Simulation summary

crystal & space group & theory & result \\
\hline
BaRh2Ge2 & Fddd & DFT (r2SCAN) & field gradient Vzz (Ba) 10.4 ×10²¹ V/m²; field gradient's asymmetry (Ba) 0.63; quadrupole coupling size (Ba) 59.1 MHz; highest NQR line (Ba) 31.5 MHz; field gradient Vzz (Rh) -2.39 ×10²¹ V/m²; field gradient's asymmetry (Rh) 0.78 \\
DyCrO$_4$ & I4$_1$22, no. 98 & r2SCAN+U & mean Bader charge (Dy) 2.27 e; mean Bader charge (Cr) 2.11 e; mean Bader charge (O) -1.10 e \\